Within r2SCAN, CoSb2-type IrN2 is found to have a mean atomic volume of 9.2 Å³ per atom.
Y4Ni4Ga in C2/m was studied in r2SCAN, where its R(450 nm) equals 54 %, its R(550 nm) equals 55 %, its R(633 nm) equals 57 % and its R(650 nm) equals 57 %.
FeCo3Ga2 in P-3m1 was studied in r2SCAN, where its per-atom electron population of the occupied Fe(3d) states equals 6.6, its occupied Fe 3d band center relative to the Fermi level equals -3.22 eV, its per-atom electron population of the occupied Co(3d) states equals 7.9, its occupied Co 3d band center relative to the Fermi level equals -1.99 eV, its per-atom electron population of the occupied Ga(4s) states equals 1.2 and its occupied Ga 4s band center relative to the Fermi level equals -7.68 eV.
C14H12CoN2O10 in P-1 was studied in r2SCAN+rVV10, where its calculated min. direct gap equals 1.04 eV.
The 193Ir Mössbauer spectrum of MgTa5Ir6 in Immm was studied in r2SCAN, where its site-averaged isomer shift δIS (rel. to Ir metal) equals 0.81 mm/s.
Within r2SCAN, La2In8Sn in P4/mmm is found to have an imaginary dielectric function ε2 (interband only) at 3 eV of 10 and an imaginary dielectric function ε2 (interband only) at 5 eV of 5.2.
Within r2SCAN, Zn(N3)2 in C2 is found to have a CBM effective mass of 1.60 m0.
hexagonal Ge2Sb2Te5 in P-3m1 was studied in r2SCAN+rVV10, where its Ge 4s projected DOS at the Fermi level (states/eV per Ge atom) equals 0.007, its Ge 4p projected DOS at the Fermi level (states/eV per Ge atom) equals 0.022, its Sb 5s projected DOS at the Fermi level (states/eV per Sb atom) equals 0.001, its Sb 5p projected DOS at the Fermi level (states/eV per Sb atom) equals 0.13, its Te 5s projected DOS at the Fermi level (states/eV per Te atom) equals 0.004 and its Te 5p projected DOS at the Fermi level (states/eV per Te atom) equals 0.032.